First-principles data

crystal; symmetry; case; theory; remark; result
Pt7PdGeSi7; Pm; neutral Ge-on-Pt antisite (site 3 of 5), 32-atom cell; SCAN; -; electronic DOS in a window of about ±0.4 eV centered on the Fermi energy 0.272 states/eV per atom
rhombohedral RuCoAl2; R-3m; Fe dopant on a Co site, 1 out of 8; r2SCAN; -; "electronic DOS in a window of about ±0.4 eV centered on the Fermi energy 0.405 states/eV per atom; spin polarization ratio near the Fermi energy -17.96 %; net spin magnetic moment per cell 3.168 μ_B; largest local magnetic moment (spin contribution) 2.646 μ_B"
trigonal SnSi3CGe3; P3m1; neutral C-on-Si antisite defect (site 1 of 3), supercell of 32 atoms; PBEsol; -; electronic DOS in a window of about ±0.4 eV centered on the Fermi energy 0.096 states/eV per atom
tetragonal Ba2ZrNbO6; P4/mmm; neutral missing O atom (next to 1 Nb and 1 Zr), supercell of 30 atoms; PW91; -; electronic DOS in a window of about ±0.4 eV centered on the Fermi energy 0.270 states/eV per atom
trigonal Zr2Mo2S7Br; P3m1; middle dopant pair; vdW-DF-C09; doubtful; electronic DOS in a window of about ±0.4 eV centered on the Fermi energy 0.368 states/eV per atom
orthorhombic AgF2; -; -; LDA; -; electronic DOS in a window of about ±0.4 eV centered on the Fermi energy 0.560 states/eV per atom
trigonal GeSiCSn; P3m1; -; PBEsol; -; electronic DOS in a window of about ±0.4 eV centered on the Fermi energy 0.093 states/eV per atom
Mo3ReS4Te4; Pm; -; PBE+D3(BJ); -; electronic DOS in a window of about ±0.4 eV centered on the Fermi energy 0.250 states/eV per atom
Ta2Te3S; -; freestanding sheet; LDA; -; electronic DOS in a window of about ±0.4 eV centered on the Fermi energy 0.656 states/eV per atom
Heusler LaCu2In; -; Pd dopant on a Cu site, 1 out of 16; r2SCAN; -; electronic DOS in a window of about ±0.4 eV centered on the Fermi energy 0.438 states/eV per atom
Zr2VN3; P-3m1; Sn substituting for Zr, 12.5% Sn; PBEsol; doubtful; electronic DOS in a window of about ±0.4 eV centered on the Fermi energy 0.458 states/eV per atom
orthorhombic NbMoN2; Pmm2; Sb dopant on a Mo site, x_Sb = 12.5%; PBEsol; -; electronic DOS in a window of about ±0.4 eV centered on the Fermi energy 0.359 states/eV per atom
orthorhombic HfTiC; Cmmm; vanadium dopant on a Ti site, 1 out of 8; r2SCAN; -; electronic DOS in a window of about ±0.4 eV centered on the Fermi energy 0.525 states/eV per atom
trigonal Co2TaNb5S12; P321; -; PBE; -; electronic DOS in a window of about ±0.4 eV centered on the Fermi energy 0.482 states/eV per atom
rock-salt NbC; Fm-3m; neutral C vacancy, 54-atom cell; PBE; -; electronic DOS in a window of about ±0.4 eV centered on the Fermi energy 0.398 states/eV per atom
trigonal Ti3W3Al2C4; P-3m1; Fe dopant on an Al site, x_Fe = 16.7%; PW91; -; "electronic DOS in a window of about ±0.4 eV centered on the Fermi energy 0.410 states/eV per atom; spin polarization ratio near the Fermi energy -6.21 %; net spin magnetic moment per cell 3.116 μ_B; largest local magnetic moment (spin contribution) 2.674 μ_B"
LiFeP; P4/nmm; neutral P vacancy, 24-atom cell; PBEsol; -; "electronic DOS in a window of about ±0.4 eV centered on the Fermi energy 0.519 states/eV per atom; spin polarization ratio near the Fermi energy -29.96 %; net spin magnetic moment per cell 5.637 μ_B; largest local magnetic moment (spin contribution) 1.586 μ_B"
IrTe2; P-3m1; Nb substituting for Ir, 16.7% Nb; PBE+D3(BJ); -; electronic DOS in a window of about ±0.4 eV centered on the Fermi energy 0.460 states/eV per atom
orthorhombic MgAlB4; Immm; Ga dopant on an Al site, 1 out of 4; LDA; -; electronic DOS in a window of about ±0.4 eV centered on the Fermi energy 0.153 states/eV per atom
cubic Mo6PtAl; Pm-3; neutral missing Pt atom, supercell of 32 atoms; PBEsol; -; electronic DOS in a window of about ±0.4 eV centered on the Fermi energy 0.748 states/eV per atom
trigonal Ti2NbCN2; P3m1; neutral missing C atom, supercell of 24 atoms; LAK; -; electronic DOS in a window of about ±0.4 eV centered on the Fermi energy 0.419 states/eV per atom
hexagonal TiMoSe4; P-6m2; -; GFN1-xTB (tight binding); doubtful: it relaxed to a cell whose proportions differ from the given one's by over 8%; electronic DOS in a window of about ±0.4 eV centered on the Fermi energy 0.603 states/eV per atom
monoclinic Sn4Si4C5Ge3; Pm; -; PBEsol; -; electronic DOS in a window of about ±0.4 eV centered on the Fermi energy 0.159 states/eV per atom
trigonal MoSi2C3; P3m1; P dopant on a C site (site 1 of 6), 1 out of 24; PBE; doubtful: the average over energy may be far from the value at the Fermi level itself, and can even change the other way; electronic DOS in a window of about ±0.4 eV centered on the Fermi energy 0.357 states/eV per atom